Computed values

Crystal; Theory; Remark; Thermochemical threshold energy at 0 K [eV]
gas-phase dissociative ionization e⁻ + Rh(NMe2) → Rh⁺ + NMe2 + 2 e⁻; PBE0-D3(BJ)//ωB97X-D3(BJ); "not checked against measurements; an atom's spin-orbit lowering may be too small"; 9.65
MnH(CO)⁻ + CO channel of dissociative attachment to MnH(CO)2 in the gas phase; CCSD(T)//ωB97X-D3(BJ); "not checked against measurements; a ground state's spin is unsure"; -0.05
dissociative electron capture by gaseous GaH2F to give GaHF + H⁻; PBE0-D3(BJ)//ωB97X-D3(BJ); not checked against measurements; 2.60
MnI(CO)3⁻ + CO channel of dissociative attachment to MnI(CO)4 in the gas phase; B2GP-PLYP-D3(BJ)//ωB97X-D3(BJ); "not checked against measurements; the double hybrid and the other functionals disagree; spin-contaminated"; -0.18